Simulation summary

Crystal	System	Method	Remark	LTC at 300 K with the defect modelled as massless and altering only the interatomic force constants [W/m·K]
4H-silicon carbide	interstitial B (B_i), 4H host, orientation-averaged, 1×10²⁰ defects per cm³ in charge state +1, scattering by free electrons and holes omitted	PBEsol (partly with r2SCAN force constants) + T-matrix and Boltzmann transport	the same calculation in r2SCAN missed its lab check on dopants that give free carriers; the defect's scattering is probably a little low; from a small supercell, whose images affect the defect strongly	274